Calculations on Ba2LaRuO6 (space group R-3) with r²SCAN yield an rms vibrational amplitude of barium along a single axis at T = 0 K of 0.040 Å, an rms vibrational amplitude of lanthanum along a single axis at T = 0 K of 0.032 Å, an rms vibrational amplitude of ruthenium along a single axis at T = 0 K of 0.030 Å and an rms vibrational amplitude of oxygen along a single axis at T = 0 K of 0.066 Å. Calculations on SrLaMo2O8 (space group I-4) with r2SCAN+U yield an rms vibrational amplitude of strontium along a single axis at T = 0 K of 0.040 Å, an rms vibrational amplitude of lanthanum along a single axis at T = 0 K of 0.034 Å, an rms vibrational amplitude of molybdenum along a single axis at T = 0 K of 0.036 Å and an rms vibrational amplitude of oxygen along a single axis at T = 0 K of 0.062 Å. Calculations on Ba3Ga2Al3 (space group P63/mmc) with r²SCAN yield an rms vibrational amplitude of barium along a single axis at T = 0 K of 0.047 Å, an rms vibrational amplitude of gallium along a single axis at T = 0 K of 0.049 Å and an rms vibrational amplitude of aluminum along a single axis at T = 0 K of 0.059 Å. Calculations on NiCrF6 (space group R-3) with r2SCAN+U yield an rms vibrational amplitude of nickel along a single axis at T = 0 K of 0.041 Å, an rms vibrational amplitude of chromium along a single axis at T = 0 K of 0.038 Å and an rms vibrational amplitude of fluorine along a single axis at T = 0 K of 0.062 Å. Calculations on double perovskite Sr2AlTaO6 with r²SCAN yield an rms vibrational amplitude of strontium along a single axis at T = 0 K of 0.039 Å, an rms vibrational amplitude of aluminum along a single axis at T = 0 K of 0.042 Å, an rms vibrational amplitude of tantalum along a single axis at T = 0 K of 0.025 Å and an rms vibrational amplitude of oxygen along a single axis at T = 0 K of 0.056 Å. Calculations on UVO5 (space group Pbcm) with r2SCAN+U yield an rms vibrational amplitude of uranium along a single axis at T = 0 K of 0.025 Å, an rms vibrational amplitude of vanadium along a single axis at T = 0 K of 0.040 Å and an rms vibrational amplitude of oxygen along a single axis at T = 0 K of 0.061 Å. Calculations on Mg5ZnN4 (space group Pmmn) with r²SCAN yield an rms vibrational amplitude of magnesium along a single axis at T = 0 K of 0.051 Å, an rms vibrational amplitude of zinc along a single axis at T = 0 K of 0.042 Å and an rms vibrational amplitude of nitrogen along a single axis at T = 0 K of 0.055 Å. Calculations on InAlSe2 (space group I4/mcm) with r2SCAN+rVV10 yield an rms vibrational amplitude of indium along a single axis at T = 0 K of 0.048 Å, an rms vibrational amplitude of aluminum along a single axis at T = 0 K of 0.053 Å and an rms vibrational amplitude of selenium along a single axis at T = 0 K of 0.045 Å. Calculations on K4Fe2O5 (space group P21/c) with r2SCAN+U yield an rms vibrational amplitude of potassium along a single axis at T = 0 K of 0.060 Å, an rms vibrational amplitude of iron along a single axis at T = 0 K of 0.041 Å and an rms vibrational amplitude of oxygen along a single axis at T = 0 K of 0.064 Å. Calculations on Ti3Co20B6 (space group Fm-3m) with r²SCAN yield an rms vibrational amplitude of titanium along a single axis at T = 0 K of 0.042 Å, an rms vibrational amplitude of cobalt along a single axis at T = 0 K of 0.037 Å and an rms vibrational amplitude of boron along a single axis at T = 0 K of 0.058 Å. Calculations on CrThS3 (space group Pnma) with r²SCAN yield an rms vibrational amplitude of chromium along a single axis at T = 0 K of 0.050 Å, an rms vibrational amplitude of thorium along a single axis at T = 0 K of 0.032 Å and an rms vibrational amplitude of sulfur along a single axis at T = 0 K of 0.051 Å. With r²SCAN, we obtain for La3ScS6 (space group Pnnm) an rms vibrational amplitude of lanthanum along a single axis at T = 0 K of 0.036 Å, an rms vibrational amplitude of scandium along a single axis at T = 0 K of 0.048 Å and an rms vibrational amplitude of sulfur along a single axis at T = 0 K of 0.052 Å. Calculations on Ca6N2Te3 (space group R-3c) with r2SCAN+rVV10 yield an rms vibrational amplitude of calcium along a single axis at T = 0 K of 0.052 Å, an rms vibrational amplitude of nitrogen along a single axis at T = 0 K of 0.060 Å and an rms vibrational amplitude of tellurium along a single axis at T = 0 K of 0.039 Å. With r²SCAN, we obtain for Li2(BH4)(NH2) (space group R-3) an rms vibrational amplitude of lithium along a single axis at T = 0 K of 0.097 Å, an rms vibrational amplitude of boron along a single axis at T = 0 K of 0.083 Å, an rms vibrational amplitude of nitrogen along a single axis at T = 0 K of 0.077 Å and an rms vibrational amplitude of hydrogen along a single axis at T = 0 K of 0.164 Å. Calculations on Sr3MnN3 (space group Cmcm) with r²SCAN yield an rms vibrational amplitude of strontium along a single axis at T = 0 K of 0.041 Å, an rms vibrational amplitude of manganese along a single axis at T = 0 K of 0.039 Å and an rms vibrational amplitude of nitrogen along a single axis at T = 0 K of 0.062 Å. Calculations on FrCaBO3 (space group P213) with r²SCAN yield an rms vibrational amplitude of francium along a single axis at T = 0 K of 0.042 Å, an rms vibrational amplitude of calcium along a single axis at T = 0 K of 0.048 Å, an rms vibrational amplitude of boron along a single axis at T = 0 K of 0.058 Å and an rms vibrational amplitude of oxygen along a single axis at T = 0 K of 0.067 Å.